First-principles data

crystal & case & functional & Se Bader charge q (ground state) [e] \\
\hline
zinc-blende ZnSe & $\mathrm{Se_{Zn}}$, charge +2, atom: Se with 4 Se at 2.56 to 2.60 Å, part of the defect & r²SCAN & 0.36 \\